Simulation summary

GGA-PBEsol predicts that Ca$_{3}$Mg$_{2}$Al$_{7}$ in C2/m, monoclinic has a density of states within about 0.4 eV of the Fermi level of 0.423 states/eV per atom, a shear modulus (Hill average) of 36.60 GPa, a Young's modulus (Hill average) of 89.85 GPa, a Poisson's ratio (Hill average) of 0.228, a longitudinal speed of sound in a polycrystal of 6.651 km/s and a transverse speed of sound in a polycrystal of 3.950 km/s.
DFT-LDA gives a copper-for-zinc substitution (next to 4 S) in Mg$_{2}$Zn$_{2}$S$_{3}$Se in R3m, rhombohedral (1 in every 8 substituted) (remark: doubtful: it includes the strain energy of another functional's geometry) a substitution energy of 1.8 eV.
GGA-PBEsol gives Sr$_{3}$Ir$_{2}$Ga$_{4}$ in C2/m, monoclinic (remark: without LO-TO splitting) a highest zone-center phonon of 238 cm⁻¹.
GGA-PBEsol predicts that a neutral Y vacancy in Sr3MgY3S8 in R-3m (30-atom cell, from the pure elements) has a formation energy of 5.8 eV.